DFT results

formula  theory  calculated band gap [eV]
phe-beryllium phosphorus nitride  HSE  5.59